DFT results

SnTeS in P21/c by HSE06 with spin-orbit coupling → share of Rashba's pattern in the conduction edge's spins in HSE06 0.00 %, valley splitting of the valence edge in HSE06 0.000 meV, excess of the least direct gap over the band gap with spin-orbit coupling in HSE06 0.00 eV